{"compound": "Al4CHf8N3", "space_group": "P-3m1, no. 164", "method": "WC", "remark": "doubtful: it includes the strain energy of another functional's geometry", "formation energy [eV/atom]": -1.2}
{"compound": "CuAu-ordered Ga2SbAs", "space_group": "P-4m2", "method": "revTPSS", "volume [Å³/atom]": 26}